transition-state theory on rev-vdW-DF2//r2SCAN+rVV10 gives the reaction O-H* + butanal → O-(butanal·H)* on β-Si3N4(0001) with 6.0 OH/nm² and 6.0 NH/nm² (lateral cell area 1.50 nm², under 10 Pa of gas) (remark: this method missed its lab check on sticking probabilities; an unconfirmed saddle; the slab has a lower form; with estimated vibrations) an activation energy for reaction out of the adsorbed state from the Arrhenius equation at 250 °C of 0.81 eV, a base-10 logarithm of the unimolecular rate constant from the adsorbed state in s⁻¹ at 250 °C of 3.3, a log kb (base 10, backward reaction, s⁻¹) at 250 °C of 5.2 and a base-10 logarithm of the per-site forward rate in s⁻¹ at 250 °C, assuming no reverse reaction of -3.4.

transition-state theory on HSE06-D3(BJ)//r2SCAN+rVV10 gives the reaction Ru(EtCp)* + H2 → RuH(EtCp)* + H* (with that H on an atom that held the fragment) on methylated amorphous SiO2 (a model of SiOCH), with 2.8 Si-CH3 and 1.4 OH per nm², carrying the product of O-H* + Ru(EtCp)(dmpd) → O-Ru(EtCp)* + Hdmpd (lateral cell area 1.45 nm², under 10 Pa of gas) (remark: not checked against measurements; one patch of a glass that a learned potential made; the precursor's own reaction is doubtful; the slab may have a lower form) an activation energy for reaction out of the adsorbed state from the Arrhenius equation at 250 °C of 0.88 eV, a base-10 logarithm of the unimolecular rate constant from the adsorbed state in s⁻¹ at 250 °C of 4.7, a log kb (base 10, backward reaction, s⁻¹) at 250 °C of 12.8 and a base-10 logarithm of the per-site forward rate in s⁻¹ at 250 °C, assuming no reverse reaction of -1.2.